orthorhombic In$_{3}$P$_{2}$Sb (Imm2, orthorhombic), (0 1 0) surface plane, 12.9 Å film; r²SCAN+D3(BJ); ionization potential 4.8 eV
rhombohedral NaNCO (R3m, rhombohedral), (11$\bar{2}$0) surface plane, 8.6 Å film; DFT-PBE; ionization potential 6.1 eV